DFT results

With DFT-PBE, we obtain for H3CO–Si(CH2)–O–Si(O)(O)–F dimers at +1% strain a strain and crowding energy E_strain+crowding of 1.28 eV per dimer and an E_ion of 4.29 eV. Measurements on BiCuTe2 (phase not stated) find a formation enthalpy of -61.3 kJ/mol (298 K, EMF). With r2SCAN+rVV10, we obtain for BiCuTe2 in P-3m1 a ΔE_f of -0.15 eV per atom. With DFT (r2SCAN), we obtain for YCo2B2C in I4/mmm an average volume per atom of 10.7 A^3/atom. Calculations on bromide of Millon's base (Hg2NBr) with r2SCAN+rVV10 yield an average volume per atom of 26.8 A^3/atom. Calculations on Si: silicon with 3 O and 1 Si added, structure a5b53e with DFT (r2SCAN) yield an energy relative to the starting structure of -0.83 eV. Calculations on the (11-1) surface of IrSi2 in C2/m with PET-MAD, on structures that it relaxed and DFT didn't (remark: on (11−1), nearest to Ir and Si) yield a dissociative adsorption energy of CH4 with fragments on neighboring sites, relaxed and evaluated with a machine-learned potential of -0.07 eV. With PBEsol, we obtain for SiC: 4H-SiC with 1 N added, and 1 C and 1 Si removed, in charge state −1, structure ea7ff3 an energy relative to the starting structure of 1.35 eV. With DFT (r2SCAN), we obtain for HfSiAs in I4/mmm an average volume per atom of 17.7 A^3/atom. With hybrid DFT (HSE06), we obtain for Ba3In2O5Se in P4/mmm a calculated minimum vertical gap between the valence and conduction bands of 1.47 eV. In experiments on LaBi (Fm-3m), the formation enthalpy is -53 kcal/mol (NaCl type). With DFT-PBEsol, we obtain for B1 lanthanum bismuthide a ΔE_f of -1.06 eV per atom. Calculations on the (1 0 0) surface plane of Mg2GeSe4 in I-4 with r2SCAN+rVV10 yield an ionisation energy I at the semilocal level of 7.44 eV and an electron affinity at the semilocal level of 5.34 eV. With DFT (r2SCAN), we obtain for KLiSiF6 in P63mc a ΔE_f of -3.37 eV per atom. Calculations on LiPb2F5 in C2/m with hybrid DFT (HSE06) yield a calculated minimum vertical gap between the valence and conduction bands of 5.67 eV. Calculations on Ti2Hg2C in P-3m1 (face: (0 0 1)) with r2SCAN, with faces that a learned potential relaxed and DFT didn't yield a formation energy of a 5 nm nanoparticle from MLIP-relaxed slabs (no DFT relaxation) of -0.348 eV per atom. With r2SCAN+rVV10, we obtain for chalcopyrite MgSnAs2 in I-42d a ΔE_f of -0.40 eV per atom. Calculations on boron-doped silicon (3×10¹⁴ cm⁻³) at a strain of +0.6% with effective-mass theory with HSE06 parameters and dopant level (remark: the next with an even envelope) yield a level spacing ΔE (ground to next level) of 25.9 meV.